Q: What does optB88-vdW//rev-vdW-DF2 give for the reaction cyclo[CCCH2CH2CH(O)CCH2CH]* + O* → cyclo[CCCH2CH2CH(O)CCHCH]* + OH* on Ir(100) (remark: the same calculation in rev-vdW-DF2 missed its lab check)?
A: The activation energy relative to the separately adsorbed reactants is 1.13 eV.